We ran HSE06 on r²SCAN geometries on a Zn atom (bonded to 4 O; 3.77 Å from the defect) at interstitial H (charge -1; as a hydroxyl; nearest metals Ga at 2.4 Å, In at 2.6 Å, In at 2.6 Å, Zn at 3.0 Å and Ga at 3.2 Å) in amorphous phase of InGaZnO4 (270 K/ps quench) (remark: such values missed their lab check; a learned potential made the glass; it may ionize in a larger cell; metals trap two of the electrons, and in HSE06 such forms are almost never as stable as charge +1; includes a lasting rearrangement of the glass) and found that its quadrupole coupling C_Q of ⁶⁷Zn is 18.7 MHz.